We ran r²SCAN+rVV10 on a gain peak (mostly the C-H stretch of CH bonded to two C and Hf) in the infrared difference spectrum (after less before, reacting groups only, field normal to the surface, 20 cm-1 line width) of the step O-H* + Hf(MeCp)2Me(OMe) → O-Hf(MeCp)2(OMe)* + CH4 on SiO<sub>2</sub>(101) (α-cristobalite, 4.9 single silanols/nm²) (simulation cell of 1.6 nm²) (remark: not checked against measurements; the product may have lower forms) and found that its IR band strength gained per cell, quoted for a single line with the same peak height is 2.2 km/mol.
We ran r²SCAN+rVV10 on a gain peak (mostly the antisymmetric N-C stretch of CH3 bonded to N) in the infrared difference spectrum (after less before, reacting groups only, field normal to the surface, 20 cm-1 line width) of the step Si-H* + HfCp(NMe2)3 → Si-Hf(C5H5)(NMe2)2* + HNMe2 on Si(100)-(2×1)-H phase with all dimers doubly occupied as H–Si–Si–H (simulation cell of 1.2 nm²) (remark: not checked against measurements; this method's intensities are noisy on Si and Ge, and weak ones by twofold or more; the product may have lower forms) and found that its IR band strength gained per cell, quoted for a single line with the same peak height is 10 km/mol.